Computed values

Hg2SnGeP4 (space group I-4) was studied in DFT (PBEsol), where its elastic stiffness coefficient c44 equals 44.99 GPa, its Poisson's ratio (Voigt–Reuss–Hill average) equals 0.292, its longitudinal wave speed c_L in a polycrystal equals 4.283 km s⁻¹, its polycrystalline shear wave velocity equals 2.322 km s⁻¹ and its elastic-constant Debye temperature T_D equals 269.0 K.
Within PET-OMat-S (machine-learned potential), ZrNb₃Os (space group R3m, rhombohedral) is found to have an elastic stiffness coefficient c44 of 72.10 GPa, a Poisson's ratio (Voigt–Reuss–Hill average) of 0.349, a longitudinal wave speed c_L in a polycrystal of 5.078 km s⁻¹, a polycrystalline shear wave velocity of 2.445 km s⁻¹ and an elastic-constant Debye temperature T_D of 312.7 K.
Within MACE-MPA-0 (machine-learned potential), TaCo₃ (space group I4/mmm, tetragonal) (lattice fixed to that of TaIr₃) is found to have an elastic stiffness coefficient c44 of 60.34 GPa, a Poisson's ratio (Voigt–Reuss–Hill average) of 0.248, a longitudinal wave speed c_L in a polycrystal of 3.699 km s⁻¹, a polycrystalline shear wave velocity of 2.140 km s⁻¹ and an elastic-constant Debye temperature T_D of 285.9 K.
Within PET-OMat-S (machine-learned potential), Nb₅Mn₄Co (space group P4/mmm, tetragonal) is found to have an elastic stiffness coefficient c44 of 60.97 GPa, a Poisson's ratio (Voigt–Reuss–Hill average) of 0.333, a longitudinal wave speed c_L in a polycrystal of 5.889 km s⁻¹, a polycrystalline shear wave velocity of 2.946 km s⁻¹ and an elastic-constant Debye temperature T_D of 403.3 K.
KAg₂TlSe₂ (space group P-3m1, trigonal) was studied in PET-OMat-S (machine-learned potential), where its elastic stiffness coefficient c44 equals 10.75 GPa, its Poisson's ratio (Voigt–Reuss–Hill average) equals 0.293, its longitudinal wave speed c_L in a polycrystal equals 2.749 km s⁻¹, its polycrystalline shear wave velocity equals 1.489 km s⁻¹ and its elastic-constant Debye temperature T_D equals 162.9 K.
Within optPBE-vdW, CdGeN₂ (space group R-3m, rhombohedral) is found to have an elastic stiffness coefficient c44 of -8.64 GPa.
Ba₄Ir₄Ga₂SiGe (space group I4mm, tetragonal) was studied in PET-OMat-S (machine-learned potential), where its elastic stiffness coefficient c44 equals 30.02 GPa, its Poisson's ratio (Voigt–Reuss–Hill average) equals 0.223, its longitudinal wave speed c_L in a polycrystal equals 3.449 km s⁻¹, its polycrystalline shear wave velocity equals 2.060 km s⁻¹ and its elastic-constant Debye temperature T_D equals 224.5 K.
Within PET-OMat-S (machine-learned potential), KPtH₃ (space group P6₃/mmc, hexagonal) is found to have an elastic stiffness coefficient c44 of 4.17 GPa and a Poisson's ratio (Voigt–Reuss–Hill average) of 0.291.
V₃Pd₂Pt (space group P4/mmm, tetragonal) was studied in HSE06 hybrid DFT, where its elastic stiffness coefficient c44 equals 131.9 GPa, its Poisson's ratio (Voigt–Reuss–Hill average) equals 0.291, its longitudinal wave speed c_L in a polycrystal equals 5.892 km s⁻¹, its polycrystalline shear wave velocity equals 3.198 km s⁻¹ and its elastic-constant Debye temperature T_D equals 443.3 K.
Within DFT (PBEsol), Sc₂RuAu (space group Fm-3m, cubic) (lattice fixed to that of Sc₂RuPd) is found to have an elastic stiffness coefficient c44 of 67.17 GPa, a Poisson's ratio (Voigt–Reuss–Hill average) of 0.404, a longitudinal wave speed c_L in a polycrystal of 4.736 km s⁻¹, a polycrystalline shear wave velocity of 1.898 km s⁻¹ and an elastic-constant Debye temperature T_D of 251.5 K.
Sc₈Ge₄TeSe₃ (space group R-3m, rhombohedral) was studied in r2SCAN meta-GGA, where its elastic stiffness coefficient c44 equals 59.65 GPa, its Poisson's ratio (Voigt–Reuss–Hill average) equals 0.240, its longitudinal wave speed c_L in a polycrystal equals 5.384 km s⁻¹, its polycrystalline shear wave velocity equals 3.149 km s⁻¹ and its elastic-constant Debye temperature T_D equals 373.5 K.
RbCaSbCl₆ (space group P312, trigonal) was studied in PET-OMat-S (machine-learned potential), where its elastic stiffness coefficient c44 equals 4.90 GPa, its Poisson's ratio (Voigt–Reuss–Hill average) equals 0.331, its longitudinal wave speed c_L in a polycrystal equals 2.792 km s⁻¹, its polycrystalline shear wave velocity equals 1.405 km s⁻¹ and its elastic-constant Debye temperature T_D equals 142.8 K.
Ca₂ZnO₃ (space group P-3m1, trigonal) was studied in rigid-ion Morse (force field), where its elastic stiffness coefficient c44 equals 82.32 GPa, its Poisson's ratio (Voigt–Reuss–Hill average) equals 0.318, its longitudinal wave speed c_L in a polycrystal equals 6.776 km s⁻¹, its polycrystalline shear wave velocity equals 3.501 km s⁻¹ and its elastic-constant Debye temperature T_D equals 509.0 K.
Within MACE-MPA-0 (machine-learned potential), BaFeO2H (space group P4/mmm) is found to have an elastic stiffness coefficient c44 of 71.98 GPa, a Poisson's ratio (Voigt–Reuss–Hill average) of 0.268, a longitudinal wave speed c_L in a polycrystal of 5.907 km s⁻¹, a polycrystalline shear wave velocity of 3.324 km s⁻¹ and an elastic-constant Debye temperature T_D of 469.6 K.
Ta₇V (space group R-3m, rhombohedral) was studied in SevenNet-l3i5 (machine-learned potential), where its elastic stiffness coefficient c44 equals 21.42 GPa, its Poisson's ratio (Voigt–Reuss–Hill average) equals 0.450, its longitudinal wave speed c_L in a polycrystal equals 3.816 km s⁻¹, its polycrystalline shear wave velocity equals 1.150 km s⁻¹ and its elastic-constant Debye temperature T_D equals 149.4 K.
Within MACE-MPA-0 (machine-learned potential), Mn₆C (space group P-31m, trigonal) is found to have an elastic stiffness coefficient c44 of 72.38 GPa, a Poisson's ratio (Voigt–Reuss–Hill average) of 0.283, a longitudinal wave speed c_L in a polycrystal of 5.954 km s⁻¹, a polycrystalline shear wave velocity of 3.275 km s⁻¹ and an elastic-constant Debye temperature T_D of 496.7 K.
Cs₂NaP (space group P6₃/mmc, hexagonal) was studied in SevenNet-0 (machine-learned potential), where its elastic stiffness coefficient c44 equals 10.09 GPa, its Poisson's ratio (Voigt–Reuss–Hill average) equals 0.310, its longitudinal wave speed c_L in a polycrystal equals 2.732 km s⁻¹, its polycrystalline shear wave velocity equals 1.432 km s⁻¹ and its elastic-constant Debye temperature T_D equals 141.9 K.
Within SevenNet-l3i5 (machine-learned potential), HfGeS4 (space group I41/a) is found to have an elastic stiffness coefficient c44 of 26.91 GPa, a Poisson's ratio (Voigt–Reuss–Hill average) of 0.351, a longitudinal wave speed c_L in a polycrystal of 5.040 km s⁻¹, a polycrystalline shear wave velocity of 2.413 km s⁻¹ and an elastic-constant Debye temperature T_D of 299.0 K.
LaRhIn4Si2 (space group P4/mmm) was studied in PET-MAD-S 1.6 (machine-learned potential), where its elastic stiffness coefficient c44 equals 32.76 GPa, its Poisson's ratio (Voigt–Reuss–Hill average) equals 0.347, its longitudinal wave speed c_L in a polycrystal equals 4.099 km s⁻¹, its polycrystalline shear wave velocity equals 1.985 km s⁻¹ and its elastic-constant Debye temperature T_D equals 237.4 K.
Mg₄Zn₃O₇ (space group R-3m, rhombohedral) was studied in rigid-ion Morse (force field), where its elastic stiffness coefficient c44 equals 102.0 GPa, its Poisson's ratio (Voigt–Reuss–Hill average) equals 0.251, its longitudinal wave speed c_L in a polycrystal equals 7.855 km s⁻¹, its polycrystalline shear wave velocity equals 4.528 km s⁻¹ and its elastic-constant Debye temperature T_D equals 711.3 K.
Within SevenNet-l3i5 (machine-learned potential), IrMn₈ (space group I4/mmm, tetragonal) (lattice fixed to that of IrNi₈) is found to have an elastic stiffness coefficient c44 of 170.6 GPa, a Poisson's ratio (Voigt–Reuss–Hill average) of 0.382, a longitudinal wave speed c_L in a polycrystal of 6.601 km s⁻¹, a polycrystalline shear wave velocity of 2.885 km s⁻¹ and an elastic-constant Debye temperature T_D of 433.1 K.
double perovskite Ba₂ZnMoO₆ was studied in DFT (PBEsol), where its elastic stiffness coefficient c44 equals 82.38 GPa.
Sn₂PtS₃Se₃ (space group P3m1, trigonal) was studied in MACE-MPA-0+D3(BJ) (machine-learned potential), where its elastic stiffness coefficient c44 equals 10.53 GPa and its Poisson's ratio (Voigt–Reuss–Hill average) equals 0.281.
Y₃NiZn₂Al₃ (space group P-62m, hexagonal) was studied in MACE-MPA-0 (machine-learned potential), where its elastic stiffness coefficient c44 equals 58.82 GPa, its Poisson's ratio (Voigt–Reuss–Hill average) equals 0.241, its longitudinal wave speed c_L in a polycrystal equals 5.001 km s⁻¹, its polycrystalline shear wave velocity equals 2.922 km s⁻¹ and its elastic-constant Debye temperature T_D equals 356.2 K.
CaAl2Po4 (space group I422) was studied in PET-MAD-S 1.6 (machine-learned potential), where its elastic stiffness coefficient c44 equals 17.13 GPa and its Poisson's ratio (Voigt–Reuss–Hill average) equals 0.306.
Within SevenNet-0 (machine-learned potential), Lu₃ZnN (space group P4/mmm, tetragonal) is found to have an elastic stiffness coefficient c44 of 24.50 GPa, a Poisson's ratio (Voigt–Reuss–Hill average) of 0.348, a longitudinal wave speed c_L in a polycrystal of 3.412 km s⁻¹, a polycrystalline shear wave velocity of 1.647 km s⁻¹ and an elastic-constant Debye temperature T_D of 205.6 K.
Within r2SCAN meta-GGA, Ti₅Ru₃ (space group Im-3m, cubic) is found to have an elastic stiffness coefficient c44 of 75.63 GPa, a maximum local spin moment of 1.272 μB, a Poisson's ratio (Voigt–Reuss–Hill average) of 0.299, a longitudinal wave speed c_L in a polycrystal of 6.401 km s⁻¹, a polycrystalline shear wave velocity of 3.424 km s⁻¹ and an elastic-constant Debye temperature T_D of 461.9 K.
Ag₂Mn₂TiSe₆ (space group P-31m, trigonal) was studied in MACE-MPA-0 (machine-learned potential), where its elastic stiffness coefficient c44 equals 4.79 GPa, its Poisson's ratio (Voigt–Reuss–Hill average) equals 0.428, its longitudinal wave speed c_L in a polycrystal equals 3.269 km s⁻¹, its polycrystalline shear wave velocity equals 1.159 km s⁻¹ and its elastic-constant Debye temperature T_D equals 141.1 K.
Within r2SCAN meta-GGA, Co₂NiPt₂ (space group R3m, rhombohedral) (lattice fixed to that of Co₂NiAl₂) is found to have an elastic stiffness coefficient c44 of 58.12 GPa and a maximum local spin moment of 2.152 μB.
CsAuBr₂ (space group P4/nmm, tetragonal) was studied in PBEsol+D3(BJ), where its elastic stiffness coefficient c44 equals -0.47 GPa.
Within MACE-MPA-0 (machine-learned potential), Sc₂NiAl₃ (space group R-3m, rhombohedral) is found to have an elastic stiffness coefficient c44 of 65.54 GPa, a Poisson's ratio (Voigt–Reuss–Hill average) of 0.250, a longitudinal wave speed c_L in a polycrystal of 7.147 km s⁻¹, a polycrystalline shear wave velocity of 4.126 km s⁻¹ and an elastic-constant Debye temperature T_D of 532.8 K.
ErSH (space group P-6m2, hexagonal) was studied in SevenNet-l3i5 (machine-learned potential), where its elastic stiffness coefficient c44 equals 50.22 GPa, its Poisson's ratio (Voigt–Reuss–Hill average) equals 0.244, its longitudinal wave speed c_L in a polycrystal equals 4.699 km s⁻¹, its polycrystalline shear wave velocity equals 2.736 km s⁻¹ and its elastic-constant Debye temperature T_D equals 368.4 K.